Calculated properties

Q: What does r²SCAN give for TiNb15 in Pm-3m?
A: The density of states within about 0.4 eV of the Fermi level is 1.410 states/eV per atom.

Q: What does PET-OMAD-S (machine-learned potential) give for InGa3P3As in R3m?
A: The formation energy is -0.30 eV/atom.